Simulation summary

Compound & Space group & System & Functional & Remark & E_form [eV/atom] \\
\hline
FeMoSe4Cl & P4/nmm & - & vdW-DF-C09 & doubtful: it includes the strain energy of another functional's geometry & -0.05 \\
In4Ga2Sb3As3 & P-4m2 & - & PBEsol & - & -0.12 \\
LaHg2Zn & Fm-3m & - & PBEsol & - & -0.42 \\
W2MoVTe8 & P3m1 & - & MS0 & doubtful: it includes the strain energy of another functional's geometry & -0.19 \\
RuPd3Ir2Si3 & Imm2 & - & PBEsol & - & -0.53 \\
MgCdHg2Se4 & P3m1 & 10% unlike-species pairs, P3m1 ordering & SCAN+rVV10 & doubtful: it includes the strain energy of another functional's geometry & -0.60 \\
MoCr4Ga & F-43m & - & HSE06 & - & 0.74 \\
LuZrNO2 & Imma & - & MACE-MPA-0 (machine-learned potential) & - & -2.70 \\
Cu2HgZrS2Te2 & C2 & - & PET-OMat-S (machine-learned potential) & - & -0.45 \\
LaRu3B2 & P6/mmm & - & PET-OMat-S (machine-learned potential) & - & -0.39 \\
CuGaN2Se6 & P-31c & - & r²SCAN+D3(BJ) & - & 0.26 \\
Ba4TaNbO9 & P3c1 & - & PBEsol & - & -2.96 \\
Zn4BiAs2 & P1 & - & PET-OMat-S (machine-learned potential) & - & 0.04 \\
Mn2Pt3Ni3 & P1 & - & PBEsol & - & -0.07 \\
NbZr3Se6Te2 & P3m1 & - & r²SCAN+D3(BJ) & - & -1.15 \\
Sr2MgCl6 & C2/m & - & PBEsol & - & -2.27 \\